low-cristobalite SiO₂(101) (single-silanol coverage: 4.9 nm⁻²), those unreacted O-H bonds that were held in place (5 per cell) around the step O-H* + SiH3(NiPr2) → O-SiH3* + HNiPr2, lateral cell size 1.6 nm²
functional: finite-field PBEsol
remark: not checked against measurements; another conformer than in r2SCAN+rVV10; the product may have lower forms; each bond is taken as a local mode
integrated molar absorption coefficient summed over their IR stretching bands (after the step, field normal to the surface): 38 km/mol

TiN(111) capped by a complete NH layer at the positions of the next N layer, those unreacted N-H bonds that were held in place (5 per cell) around the step N-H* + MoO2Cl2 → N-MoO2Cl* + HCl, lateral cell size 0.9 nm²
functional: finite-field PBEsol
remark: not checked against measurements; an idealized termination; each bond is taken as a local mode
total stretching-mode intensity I_IR before the reaction step (surface-normal field): 4 km/mol

Si(110) covered with hydrogen except at the reacting site, those unreacted Ge-H bonds that were held in place (1 per cell) around the step SiH2Cl* → SiH* + HCl(g) (at two bonded surface atoms (Ge-SiH2Cl and Ge-H)), lateral cell size 1.3 nm²
functional: finite-field PBEsol
remark: not checked against measurements; the product may have lower forms; each bond is taken as a local mode
integrated molar absorption coefficient summed over their IR stretching bands (after the step, field normal to the surface): 10 km/mol

Si0.5Ge0.5(100), with OH on each dimer's Si and H on its Ge, on alternate sides of the row, those unreacted O-H bonds that were held in place (2 per cell) around the step O-H* + Hf(NMe2)4 → O-Hf(NMe2)3* + HNMe2, 1.2 nm² cell
functional: finite-field PBEsol
remark: not checked against measurements; one random arrangement of the alloy; the product may have lower forms; each bond is taken as a local mode
integrated molar absorption coefficient summed over their IR stretching bands (after the step, field normal to the surface): 12 km/mol

(0001)-oriented α-Al₂O₃ with a hydroxylated surface (15.3 bridging OH sites/nm²), those unreacted O-H bonds that were held in place (14 per cell) around the step Ru(dmbd)(CO)3 → Ru(dmbd)(CO)2* + CO (dmbd = 2,3-dimethylbutadiene), lateral cell size 1.4 nm²
functional: finite-field PBEsol
remark: not checked against measurements; the product may have lower forms; each bond is taken as a local mode
integrated molar absorption coefficient summed over their IR stretching bands (after the step, field normal to the surface): 57 km/mol

hydroxylated h-La₂O₃(0001) (10.0 OH nm⁻²), those unreacted O-H bonds that were held in place (3 per cell) around the step O-H* + MoO2Cl2 → O-MoO2Cl* + HCl, lateral cell size 1.2 nm²
functional: finite-field PBEsol
remark: not checked against measurements; one of several forms of this termination; the product may have lower forms; each bond is taken as a local mode
integrated molar absorption coefficient summed over their IR stretching bands (after the step, field normal to the surface): 28 km/mol